{"formula": "CH3 on CH3-precovered Rh(211) (precoverage 7.5 nm⁻²)", "case": "surface cell area 1.07 nm²", "xc": "rev-vdW-DF2", "shortest bond from adsorbate C to surface Rh [Å]": 2.06, "longest C-H bond length within the adsorbate [Å]": 1.10}